Computed values

Within HSE06 hybrid DFT, FeV2Se4 in Cm is found to have a calculated direct gap Eg^dir of 0.79 eV.

Sr2NiSn2 in C2/m, monoclinic was studied in r2SCAN meta-GGA, where its ħω_p equals 2.91 eV, its RMS Fermi velocity equals 3.83 ×10⁵ m/s, its figure of merit ρ0λ equals 24.7 ×10⁻¹⁶ Ω m², its min. plasma freq. equals 1.99 eV, its maximum plasma frequency equals 3.81 eV and its resistivity–mean free path product along the best axis equals 15.3 ×10⁻¹⁶ Ω m².

Rb3PbCe2S6 in C2/m, monoclinic was studied in r²SCAN+rVV10, where its Fermi-level density of states g(EF) in the presence of SOC equals 0.90 per eV per atom.

CsAmI6 in R-3m, rhombohedral was studied in HSE06 hybrid DFT, where its calculated band gap Eg equals 0.00 eV.

BaSrAuAl in R3m, rhombohedral was studied in r²SCAN+rVV10, where its reflectivity (450 nm) equals 57 %, its reflectivity (550 nm) equals 59 %, its reflectivity (633 nm) equals 60 % and its reflectivity (650 nm) equals 62 %.

Mg2Zr2Pd3 in R3m, rhombohedral was studied in r2SCAN meta-GGA, where its ε″ (interband, 0.5 eV) equals 81, its ε″ (interband, 0.75 eV) equals 82, its ε″ (interband, 1 eV) equals 44, its ε″ (interband, 1.25 eV) equals 24, its ε″ (interband, 1.5 eV) equals 16 and its ε″ (interband, 2 eV) equals 16.

Within r2SCAN meta-GGA, La3Rh4Ge4 in Immm, orthorhombic is found to have a ħω_p of 2.81 eV, an RMS Fermi velocity of 3.52 ×10⁵ m/s, a figure of merit ρ0λ of 23.4 ×10⁻¹⁶ Ω m², a min. plasma freq. of 1.87 eV, a maximum plasma frequency of 3.30 eV and a resistivity–mean free path product along the best axis of 16.7 ×10⁻¹⁶ Ω m².

La4AuAsS2 in P2/m was studied in r²SCAN+rVV10, where its stiffness coefficient c46 equals 16.7 GPa.